DFT results

Compound; Space group; Theory; Formation energy [eV/atom]
PbUO4; Pbcm; HSE06+D3; -2.5
Cd2ZnSe3; Cmc21, orthorhombic; HSE06; -0.8
Sc2Nb3Si4; Cmcm; r2SCAN; -0.7
CoSi2O5; C2/m; r²SCAN+U+rVV10; -2.5
KPd2As2; Pnma; r2SCAN; -0.4
NbCoNi14Cu14H16; P4; r2SCAN; 0.0
ZnHfTa2O8; C2/c, monoclinic; HSE06; -2.9
Ni5OF8; P-1, triclinic; r²SCANh; -2.3